First-principles data

At the LAK level, KLiSeO₄ (#216) (remark: doubtful) shows a reciprocal of the direction-averaged inverse hole effective mass of 2.229 m_e.
According to MACE-MPA-0 (machine-learned potential), CdSiGeO₅ (#15) (remark: doubtful: the cell is unstable against strain in DFT) has a G_Hill of 58.56 GPa, a VRH Young's modulus of 154.1 GPa, a Voigt-Reuss-Hill Poisson ratio ν_VRH of 0.316, an isotropic aggregate V_P of 6.275 km s⁻¹, a speed of sound (shear waves, polycrystal) of 3.257 km s⁻¹ and a θ_D from elastic constants of 487.6 K.
At the PBEsol level, ordered ZnS₀.₅Te₀.₅ (#156) (remark: without LO-TO splitting) shows a highest-frequency Γ mode without LO–TO splitting of 326 cm-1.
At the PBEsol level, CaMg₂Sb₂ (#164) (remark: without LO-TO splitting) shows a highest-frequency Γ mode without LO–TO splitting of 244 cm-1.